Computed values

hydrogen-terminated Si(001)-2×1 surface, in-plane strain −1.5% (positive = tensile), neutral Bi atom on Si's site, 2.29 nm² supercell / rev-vdW-DF2//r2SCAN+rVV10 (remark: r2SCAN+rVV10 missed its lab check) / surface segregation energy from atomic layer 9 to atomic layer 1 (top layer = 1), with the site's H displaced to the gas as ½ H₂, negative if favourable: -1.80 eV
hydrogen-terminated Si(001)-2×1 surface, in-plane strain +1.5% (positive = tensile), neutral N atom on Si's site, 2.44 nm² supercell / r2SCAN+rVV10 (remark: this method missed its lab check) / surface segregation energy from atomic layer 9 to atomic layer 1 (top layer = 1), with the site's H displaced to the gas as ½ H₂, negative if favourable: -1.32 eV